At the PBE+D3(BJ) level, SnGaLu (Imma) (at 4.5 GPa) shows a volume of 21.1 Å³ per atom.

At the GGA-PBE level, AlGaO₃ (R3c) (+1% biaxial strain in the (0001) plane, other dimensions held) shows a hole mass (harmonic mean over directions) of 1.583 m_e.